MnFeCl4 (space group P-421m, no. 113) was studied in r2SCAN+U, where its maximum atomic magnetic moment μ_max equals 4.49 μB, its μ_0M equals 0.00 T and its min(E_non-FM) − E_FM equals -31 meV per magnetic atom.
Within r2SCAN+U, La2VTcO6 (space group R-3, no. 148) is found to have a maximum atomic magnetic moment μ_max of 1.91 μB, a μ_0M of 0.00 T and a min(E_non-FM) − E_FM of -210 meV per magnetic atom.
Within r2SCAN+U, Sr2MnReO6 (space group Fm-3m) is found to have a maximum atomic magnetic moment μ_max of 4.10 μB, a μ_0M of 0.36 T, a magnitude of the spin polarisation P at the Fermi energy of 100 % and a min(E_non-FM) − E_FM of 101 meV per magnetic atom. In experiments on Sr2MnReO6 (double perovskite, P21/c), the saturation moment per atom is 0.28 μB (4.2 K, at 5 T).
Within r²SCAN, MnCoZn2 (space group I4/mmm, no. 139) is found to have a maximum atomic magnetic moment μ_max of 3.60 μB and a magnitude of the spin polarisation P at the Fermi energy of 10 %.
Within r2SCAN+rVV10, Li4CaEuPb2 (space group R-3m, no. 166) (remark: the magnetic order is undecided) is found to have a maximum atomic magnetic moment μ_max of 6.91 μB, a μ_0M of 0.00 T, a magnitude of the spin polarisation P at the Fermi energy of 0.0 % and a min(E_non-FM) − E_FM of 0.0 meV per magnetic atom.
Tl2MnSe2 (space group C2/m) was studied in r2SCAN+rVV10, where its maximum atomic magnetic moment μ_max equals 4.07 μB, its μ_0M equals 0.00 T and its min(E_non-FM) − E_FM equals -187 meV per magnetic atom.
Within r²SCAN, MgMn3Rh4Te4 (space group P-4m2, no. 115) is found to have a maximum atomic magnetic moment μ_max of 4.04 μB, a μ_0M of 0.00 T, a magnitude of the spin polarisation P at the Fermi energy of 0.0 % and a min(E_non-FM) − E_FM of -6 meV per magnetic atom.
LiCo5 (space group C2/m) was studied in r²SCAN, where its maximum atomic magnetic moment μ_max equals 2.03 μB, its μ_0M equals 1.64 T, its magnitude of the spin polarisation P at the Fermi energy equals 64 % and its min(E_non-FM) − E_FM equals 177 meV per magnetic atom.